First-principles data

formula & symmetry & case & theory & remark & specific surface energy [J m⁻²] \\
\hline
CoIr2 & C2/m & (100)-oriented surface, 14.0 Å thick layer & hybrid DFT (HSE06) & doubtful: it includes the strain energy of another functional's geometry & 2.82 \\
CoMo5Ta6 & Immm & (001)-oriented surface, 13.5 Å thick layer & DFT-PBEsol & - & 3.10 \\
Al5Co2Ni2Pt & P4/mmm & (110)-oriented surface, 8.0 Å thick layer & DFT-PBEsol & - & 1.97 \\
C4VWZr2 & R3m & (11-20)-oriented surface, 6.3 Å thick layer & DFT-PBEsol & - & 2.99 \\
N2PSnZr4 & P-6m2 & (11-20)-oriented surface, 5.0 Å thick layer & hybrid DFT (HSE06) & doubtful: it includes the strain energy of another functional's geometry & 1.70 \\
NbRuAu & Cmcm & (100) surface, 4.6 Å film & vdW-DF & doubtful: it includes the strain energy of another functional's geometry & 2.02 \\
tetragonal silver gallium sulfide & - & (110)-oriented surface, 12.0 Å thick layer & DFT (r2SCAN) & doubtful: it includes the strain energy of another functional's geometry & 0.44 \\
AgAuBr4Cl2Cs2 & I4/mmm & (100)-oriented surface, 15.1 Å thick layer & PET-OMat-S+D3(BJ) (machine-learned potential) & - & 0.21 \\
orthorhombic strontium stannate & Pnma & (001)-oriented surface, 8.6 Å thick layer & hybrid DFT (HSE06) & - & 1.27 \\
Ba2BiLi2Sb & P-6m2 & (11-20)-oriented surface, 4.9 Å thick layer & DFT-PBEsol & - & 0.57 \\
Ge4IrRh & I41/amd & (010)-oriented surface, 8.3 Å thick layer & hybrid DFT (HSE06) & doubtful: it includes the strain energy of another functional's geometry & 1.15 \\
BrF2K3 & Immm & (100)-oriented surface, 8.5 Å thick layer & r2SCAN+SOC & doubtful: it includes the strain energy of another functional's geometry & 0.31 \\
HfN4NbTa2 & P3m1 & (11-20)-oriented surface, 4.5 Å thick layer & r2SCAN+SOC & doubtful: it includes the strain energy of another functional's geometry & 2.59 \\
LaN2OTa & P21/m & (010)-oriented surface, 5.8 Å thick layer & hybrid DFT (HSE06) & - & 1.12 \\
AlCsH2 & Cmcm & (100)-oriented surface, 14.8 Å thick layer & DFT-PBEsol & - & 0.34 \\
B2 PtSc & - & (110)-oriented surface, 9.2 Å thick layer & hybrid DFT (HSE06) & doubtful: it includes the strain energy of another functional's geometry & 1.25 \\
InAl2N3 & Imm2 & (100) surface, 9.6 Å film & TM & - & 2.07 \\
BaIn2Y & P4/mmm & (110)-oriented surface, 5.5 Å thick layer & r2SCAN+SOC & - & 0.70 \\
AgHf3Mn2 & P4/mmm & (110)-oriented surface, 6.6 Å thick layer & DFT (r2SCAN) & doubtful: it includes the strain energy of another functional's geometry & 1.83 \\
Sc3Cu4Si2 & P-62m & (10-10) surface, 11.0 Å film & hybrid DFT (HSE06) & doubtful: it includes the strain energy of another functional's geometry & 1.90 \\
V5S4 & I4/m & (101) surface, 5.9 Å film & PET-MAD-S 1.6 (machine-learned potential) & - & 1.56 \\
MgNiP & P4/nmm & (100) surface, 9.4 Å film & DFT (LDA) & doubtful: it includes the strain energy of another functional's geometry & 1.31 \\
Mo10Ta & C2/m & (110)-oriented surface, 8.3 Å thick layer & hybrid DFT (HSE06) & doubtful: it includes the strain energy of another functional's geometry & 3.53 \\
Nb5VW4 & P4/mmm & (101)-oriented surface, 12.5 Å thick layer & hybrid DFT (HSE06) & doubtful: it includes the strain energy of another functional's geometry & 3.32 \\